Computed values

cyclo[CCCHCHCHCH]* → cyclo[CCCCHCHCH]* + H* on Ir(211) was studied in rev-vdW-DF2 (remark: this method missed its lab check), where its activation barrier from the adsorbed reactant equals 1.07 eV. cyclo[CH2CH2CH2CH2CH2CH]* → cyclo[CH2CH2CH2CH2CHCH]* + H* on Mo(110) was studied in r2SCAN+rVV10//rev-vdW-DF2 (remark: the same calculation in rev-vdW-DF2 missed its lab check), where its activation barrier from the adsorbed reactant equals 0.17 eV. Within r2SCAN+rVV10//rev-vdW-DF2, the reaction C2H2* → 2 CH* on Rh(111) precovered with 15.9 Zn per nm² (1.01 nm² cell) (remark: the same calculation in rev-vdW-DF2 missed its lab check on clean surfaces' barriers; the saddle has no imaginary mode on a rigid slab; the slab's lower magnetic state isn't used) is found to have an activation barrier from the adsorbed reactant of 2.34 eV, a reverse activation barrier from the separately adsorbed products of 0.29 eV and an energy of the transition state relative to the gas-phase reactant of 1.41 eV. Within RPBE//rev-vdW-DF2, RuO4* dissociation to RuO3* + O* on O/Ru(0001) with an initial coverage of 9.8 O atoms/nm² (1.02 nm² cell) (remark: the saddle has no imaginary mode on a rigid slab; the layer rearranges into a higher form than its reference, and a lower one may exist) is found to have an activation barrier from the adsorbed reactant of 0.35 eV, a reverse activation barrier from the separately adsorbed products of 1.18 eV and an energy of the transition state relative to the gas-phase reactant of -0.19 eV. Within RPBE//rev-vdW-DF2, the decomposition of surface-bound CH3C(CH2)CH3 to surface-bound CH3C(CH2)CH2 and hydrogen adatom on W(110) is found to have an activation barrier from the adsorbed reactant of 0.58 eV and an energy of the transition state relative to the gas-phase reactant of 0.08 eV. *SiBrCl3 → *SiBrCl2 + *Cl on NbSi2(10-12) (Si-terminated) was studied in optB88-vdW//rev-vdW-DF2 (remark: the same calculation in rev-vdW-DF2 missed its lab check), where its activation barrier from the adsorbed reactant equals 0.46 eV and its energy of the transition state relative to the gas-phase reactant equals -0.09 eV. *CHOH → *HCO + *H on the Al/Sc-terminated Al3Sc(111) facet was studied in rev-vdW-DF2 (remark: this method missed its lab check), where its activation barrier from the adsorbed reactant equals 0.67 eV. the surface reaction Mo(NH)Cl(ads) → Mo(HCl)N(ads) on Mo/N-terminated β-Mo2N(001) was studied in rev-vdW-DF2 (remark: this method missed its lab check; a lower path, on which other bonds change too, may exist; a much lower path may exist), where its activation barrier from the adsorbed reactant equals 3.12 eV. the reaction Ti(CH2)* → Ti* + CH2* on Si-terminated C49-TiSi2(021) (axes a < c < b) was studied in rev-vdW-DF2 (remark: this method missed its lab check; the saddle has no imaginary mode on a rigid slab; an earlier saddle may be higher), where its activation barrier from the adsorbed reactant equals 0.30 eV. Within rev-vdW-DF2, the SiHCH3* → SiCH3* + H* step on the Si-terminated RhSi(011) slab (MnP prototype, axes b < a < c) (remark: this method missed its lab check) is found to have an activation barrier from the adsorbed reactant of 0.35 eV. Within optB88-vdW//rev-vdW-DF2, Hf(NH3)Cl2* dissociation into HfCl2* and NH3* on the Hf/N-terminated HfN(100) surface (remark: the same calculation in rev-vdW-DF2 missed its lab check; the program warned about an electronic state) is found to have an activation barrier from the adsorbed reactant of 0.82 eV. Within rev-vdW-DF2, the PF3_ads → PF2_ads + F_ads step on the Ru/Si-terminated surface of CsCl-type RuSi(110) (remark: this method missed its lab check) is found to have an activation barrier from the adsorbed reactant of 1.15 eV and an energy of the transition state relative to the gas-phase reactant of -0.40 eV. Within optB88-vdW//rev-vdW-DF2, CH3C(C)CH* → CH3CCH* + C* on Al/Ni-terminated NiAl(110) (remark: the same calculation in rev-vdW-DF2 missed its lab check) is found to have an activation barrier from the adsorbed reactant of 1.06 eV. the dissociation of adsorbed Ta(CO)4 to adsorbed Ta(CO)3 and CO on N-terminated ε-TaN(10-11) was studied in rev-vdW-DF2 (remark: this method missed its lab check), where its activation barrier from the adsorbed reactant equals 0.35 eV. Within optB88-vdW//rev-vdW-DF2, the reaction OH* → H* + O* on Mo/Si-terminated tetragonal MoSi2(110) (remark: the same calculation in rev-vdW-DF2 missed its lab check) is found to have an activation barrier from the adsorbed reactant of 0.77 eV. *SiClF3 → *SiF3 + *Cl on the Co/Si-terminated CoSi(100) facet was studied in rev-vdW-DF2 (remark: this method missed its lab check; DFT didn't follow the whole path), where its activation barrier from the adsorbed reactant equals 0.41 eV and its energy of the transition state relative to the gas-phase reactant equals -0.01 eV.